DFT results

r2SCAN run on baddeleyite-type hafnia, W atom occupying a Hf lattice site paired with a S atom occupying an O lattice site, net charge +2, at the O lattice position having 3 Hf atoms 2.04 to 2.14 Å away (remark: such values missed their lab check) finished: initial-state O 1s core-level binding energy shift relative to the pristine crystal, averaged over 2 atoms at 3.4 Å from the defect center (lower value of 2 inequivalent site types at that distance) = 0.33 eV, initial-state O 1s core-level shift (CLS, binding-energy scale) from pristine bulk for one atom in the shell 3.4 Å from the defect center, higher in value of the shell's 2 site classes = 0.41 eV, oxygen 1s initial-state core-level shift (CLS) in binding energy with respect to the pristine crystal, for the one atom with the lower value among 2 inequivalent types 3.8 Å from the center of the defect = 0.28 eV, initial-state O 1s core-level shift (CLS, binding-energy scale) from pristine bulk for one atom in the shell 3.8 Å from the defect center, higher in value of the shell's 2 site classes = 0.42 eV